Calculated properties

formula; space group; case; theory; remark; migration barrier within the (001) plane [eV]; Em (3D), upper bound [eV]; energy of the highest solute–vacancy exchange transition state above the lowest-energy solute–vacancy pair [eV]; impurity–vacancy binding energy (positive if attractive) [eV]
hexagonal Hf; No. 194; vacancy-assisted Fe migration, substitutional on the Hf site, paired with V_Hf; RPBE on r2SCAN geometries; not checked against measurements; 0.66; 0.66; 0.67; 0.05